{"compound": "orthorhombic CsC(010) surface", "space_group": "Pnma", "system": "9.8 Å film", "method": "vdW-DF2", "remark": "doubtful: the cells may differ in a second way, such as a distortion that only some of them made, so their differences needn't come from the stated change", "electron affinity χ [eV]": 1.5}